Simulation summary

crystal; symmetry; system; theory; remark; result
reactant complex of the gas-phase protolysis WH2Cp2 + HCl → WHCp2Cl + H2; -; spin-zero state; ωB97X-D3(BJ); -; "entropy change from the isolated reactants at 298 K and 1 bar -126.6 J/(mol K); Hirshfeld fragment charge (first reactant) 0.10 e"
hydrolytic scission of the Si–O linkage of Si(NHSiH3)(OSiH3)(OH)-OSiH3, a molecular model of silicon oxynitride, facilitated by H3PO4 in aqueous medium; -; extra explicit waters: 3, etchant: 1 M, mechanism: associative; r2SCAN-D4/SMD//B3LYP-D4; "this method missed its lab check; the change with temperature is unreliable"; "log₁₀(k_TST/s⁻¹) per bond (80 °C, [etchant] = 1 M) -0.3; log₁₀(k_TST/s⁻¹) per bond (160 °C, [etchant] = 1 M) 0.1"
hexagonal BN; -; cerium-on-boron substitution; DD-RSH-CAM; -; "d_min(Ce–N), q = +1 2.05 Å; Δr(Ce) from the lattice site, q = +1 1.06 Å; d_min(Ce–N), q = 0 2.18 Å; Δr(Ce) from the lattice site, q = 0 1.08 Å; d_min(Ce–N), q = -1 2.20 Å; Δr(Ce) from the lattice site, q = -1 1.13 Å"
reaction Ni(cyclo[CCHCHCHCH])(Cp)* → Ni(Cp)* + cyclo[CCHCHCHCH]* on Ni-terminated δ-Ni2Si(100) (axes b < a < c); -; -; rev-vdW-DF2; this method puts whole depositions too far uphill; ΔrE for separately adsorbed species 0.52 eV
baddeleyite-type HfO2; -; interstitial iridium, total spin moment of 1 μB in the +4 charge state and 0 μB in the +3 charge state; HISS; "an unsure charge correction; such values missed their lab check"; "energy released on relaxing charge state +4 from the equilibrium geometry of charge state +3 to its own 0.92 eV; Huang-Rhys parameter for charge state +4, from the relaxed geometry of charge state +3 19; accepting-mode phonon energy ħΩ for charge state +4, along the +4/+3 configuration coordinate 40 meV; energy released on relaxing charge state +3 from the equilibrium geometry of charge state +4 to its own 0.94 eV; Huang-Rhys parameter for charge state +3, from the relaxed geometry of charge state +4 20; accepting-mode phonon energy ħΩ for charge state +3, along the +4/+3 configuration coordinate 39 meV"
β-MoSi2; P6_222; interstitial sodium, at the chemical-potential limit giving the lowest formation energy, Δμ(Na) = 0 eV (elemental reference); r2SCAN with HSE06 band edges; "an unsure finite-size correction; a lower state may be missing; not checked against measurements"; "defect formation energy ΔHD,q (q = +1, EF = EV) 8.04 eV; defect formation energy ΔHD,q (q = 0, EF = EV) 8.28 eV; formation energy (EF = Eg/2) 8.28 eV"
NH2NH adsorbate on the Mo(110) slab with a pre-existing adlayer of 1.7 Cp rings/nm²; -; surface cell area 1.75 nm²; rev-vdW-DF2; -; "net QTAIM charge on the adsorbate -0.53 e; adsorbate-induced work function change -0.31 eV; ω_max of the adsorbate (harmonic) 3330 cm⁻¹"
amorphous oxide with a metal composition of In:Ga:Zn = 2:1:1; -; "O atom (bonded to 1 In, 1 Ga and 1 Zn; 3.58 Å from the defect) at an O vacancy (charge 0; the missing O was bonded to 2 In and 2 Zn; nearest metals Zn at 1.6 Å, Zn at 1.9 Å, In at 2.1 Å, In at 2.5 Å and Ga at 3.4 Å)"; DFT (r2SCAN); "not checked against measurements; a learned potential made the glass; with the core hole its sign may differ"; "initial-state O 1s binding energy relative to the average for oxygen in the defect-free film -0.20 eV; initial-state ΔBE(O 1s) vs. the same atom without the defect -0.07 eV"